Sr5In9 in R-3m
functional: r2SCAN meta-GGA
average volume per atom: 30.3 Å³/atom

Li5GeP3 in P21/c
functional: r2SCAN meta-GGA
mean Bader effective charge Q_B of Li: 0.87 e
mean Bader effective charge Q_B of Ge: 0.64 e
mean Bader effective charge Q_B of P: -1.67 e